First-principles data

Q: What does r2SCAN+rVV10 give for the etch step (*N)2SiF2 + PF3(g) → (*N)SiF3 + *N(PF2) (PF3 breaking the Si-N back bond; once the site has reacted with 1 HF; the site also has a dative bond to *NH2) on (0001) surface of β-Si3N4 terminated by NH2 (6.0 nm⁻²) and NH (6.0 nm⁻²) (in-plane cell area of 1.50 nm²) (remark: other bonds change too; charges from the smooth valence density)?
A: The Σq_Bader (gas-derived atoms, products adsorbed) is -0.26 e.

Q: What does ωB97M(2) with measured sublimation enthalpies give for the reaction 2 WOCl4(g) → W(s) + WO2Cl2(g) + 3 Cl2(g) (remark: the same calculation in ωB97M-V missed its lab check)?
A: The heat of reaction at 298 K (ΔH) is 7.19 eV.

Task: estimate the rev-vdW-DF2 result for SiH3Cl adsorbed on Ru/Si-terminated CsCl-type RuSi(110) precovered with 2.1 tmm per nm² (0.97 nm² cell, tmm: trimethylenemethane) (remark: it may split as it lands).
Answer: total net Bader charge summed over the adsorbate atoms -0.02 e, adsorbate-induced work function change 0.17 eV and ω_max of the adsorbate (harmonic) 2154 cm^-1

Q: What does harmonic transition-state theory on RPBE//rev-vdW-DF2 give for the reaction Ir(C2H4)2(acac)* → Ir(C2H4)(acac)* + C2H4* on Ir(211) precovered with 7.7 NH per nm² (1.82 nm² cell, acac: acetylacetonate) (remark: the barrier may be far too high, as the path may not begin at the reactant's lowest pose; any barrier to entering the layer is left out; may be too fast, as any rise to the separated fragments isn't counted)?
A: The log10 of the reactive sticking coefficient at 300 °C, neglecting site blocking by the layer is -15.3.